First-principles data

[r²SCAN+rVV10] GaN(0001) surface with 3/4 of the topmost Ga atoms terminated by OH and the remaining 1/4 by H₂O, surface N atom (bonded to 4 Ga; 2.5 Å below the surface's top heavy atom; one of 12 alike) (remark: the slab has an unscreened polarization field; the surface is metastable, as it has a lower form): smallest bonded N–Ga distance = 1.92 Å, d_max(N–Ga) = 1.95 Å